Computed values

crystal & symmetry & case & method & remark & result & measured \\
\hline
trigonal Ge1 O6 Si1 Sn1 & P312, No. 149 & -4.5% biaxial (0001) strain at constant perpendicular cell length & DD-r2SCANH & - & calculated energy gap 7.29 eV & - \\
gamma′-Pt3Al & - & biaxial ε_∥ = -0.8%, (110) plane & r2SCAN+SOC & - & average volume per atom 14.6 Å³/atom & - \\
trigonal Ba1 Br6 Cs2 Mn1 & P-3m1, No. 164 & - & GGA-PBEsol & without LO-TO splitting & highest Γ-point phonon frequency 179 cm-1 & - \\
3R-tungsten disulfide & R3m, No. 160 & +2.4% shear, axes [11-20] and [1-100] & PET-OMat-S+D3(BJ) (machine-learned potential) & - & E_strain 3.045 meV atom⁻¹; shear stress σ_s 2.276 GPa & - \\
tetragonal Ga2 Rh1 Ru1 & P4/mmm, No. 123 & - & BEEF-vdW & - & ΔE_f -0.52 eV atom⁻¹ & - \\
Sn2In2STe4 & P-3m1 & - & r2SCAN+rVV10 & without LO-TO splitting & highest Γ-point phonon frequency 189 cm-1 & - \\
rhombohedral lithium hydride (LiH) & R3m, No. 160 & biaxial ε_∥ = -3%, (0001) plane & r²SCAN & - & out-of-plane strain normal to (0001) -0.575 % & - \\
monoclinic Br1 Cl1 H4 O2 Sr1 & Cm, No. 8 & - & HSEsol & doubtful & hole effective mass (harmonic mean over directions) 2.515 m₀ & - \\
tetragonal Ga1 In1 Zn1 & P4/nmm, No. 129 & - & GGA-PBEsol & - & electronic density of states near the Fermi level (within about 0.2 eV) 0.380 states/eV per atom & - \\
stannite Cu2ZnSiTe4 & I-42m & - & HSE & - & calculated direct band gap 1.117 eV & band gap 1.47 eV (tetragonal) \\
monoclinic As3 Ga1 In3 Sb1 & Pm, No. 6 & -0.75% [001] uniaxial strain & r²SCAN & - & min. optical phonon freq. at Γ (imag. as negative) 36.06 cm-1 & - \\
orthorhombic Pt5 Ru1 & Cmmm, No. 65 & - & HSE & - & ΔE_f 0.03 eV atom⁻¹ & - \\
rhombohedral C2 Cr2 Nb1 & R-3m, No. 166 & -0.75% [1-100] uniaxial strain & r²SCAN & - & electronic density of states near the Fermi level (within about 0.2 eV) 0.894 states/eV per atom; E_strain 0.685 meV atom⁻¹; stress along the uniaxial loading direction (positive for tension) -2.992 GPa & - \\
trigonal As1 Cs1 F6 K1 & P3m1, No. 156 & - & DFT-LDA & doubtful: it relaxed to a cell whose proportions differ from the given one's by over 8% & calculated energy gap 0.00 eV & - \\
orthorhombic Lu1 N1 O2 Ti1 & I212121, No. 24 & - & r2SCAN+rVV10 & - & hole effective mass (harmonic mean over directions) 0.871 m₀ & - \\
trigonal C1 Si3 & P-3m1, No. 164 & +1% [11-20] uniaxial strain & CHGNet 0.3.0 (machine-learned potential) & doubtful: it relaxed to a cell whose proportions differ from the given one's by over 8% & E_strain 0.328 meV atom⁻¹; stress along the uniaxial loading direction (positive for tension) 1.024 GPa & - \\
K2BaCdBiSb & I212121 & - & GGA-PBEsol & - & crystal density 4.685 g/cm³; mean nearest-neighbour distance 3.337 Å; lattice constant a 7.381 Å; cell length b 7.389 Å; c-axis lattice parameter 17.12 Å; average distance from the Ba site to its 12 nearest neighbors 3.652 Å & - \\
triclinic Au2 Ba1 Se1 Si1 Te3 & P1, No. 1 & - & r²SCAN & - & ΔE_f -0.67 eV atom⁻¹ & - \\
Sc2AlSi2 & Immm & - & r²SCAN & - & average volume per atom 17.5 Å³/atom & - \\
monoclinic La1 O10 Pd4 Y3 & Pm, No. 6 & biaxial ε_∥ = +1.2%, (001) plane & r²SCAN & - & maximum distance from Pd to its first-shell neighbors 2.074 Å; out-of-plane strain normal to (001) -1.327 % & - \\
tetragonal Cd1 Cs1 Sb1 & P4/nmm, No. 129 & using the CsCdAs cell parameters & r²SCAN & - & calculated energy gap 0.00 eV & - \\
monoclinic Be2 Mg1 S2 Se1 & Cc, No. 9 & +2.4% [001] uniaxial strain & GGA-PBEsol & - & min. optical phonon freq. at Γ (imag. as negative) 87.91 cm-1 & - \\
tetragonal C2 N1 Zr3 & I4/mmm, No. 139 & - & GGA-PBEsol & without LO-TO splitting & highest Γ-point phonon frequency 588 cm-1 & - \\
monoclinic H6 Li2 O1 S3 & Cm, No. 8 & - & rVV10 & doubtful & hole effective mass (harmonic mean over directions) 2.167 m₀ & - \\